Computed values

Calculations on Sc2Rh4Zn2B in I4/mmm with DFT (LDA) yield a N(E) within ~0.4 eV of EF of 0.358 states/eV per atom.
With DFT-r2SCAN, we obtain for SrCu2SnSb2 in P-3m1 a N(E) within ~0.4 eV of EF of 0.176 states/eV per atom.
With r2SCAN+rVV10, we obtain for Sc2ZnAl3 in Pmm2 (remark: doubtful) a N(E) within ~0.4 eV of EF of 0.485 states/eV per atom.
Calculations on ZrPt2Se4Te2 in P3m1 with HSE06+D3(BJ) yield a N(E) within ~0.4 eV of EF of 0.133 states/eV per atom.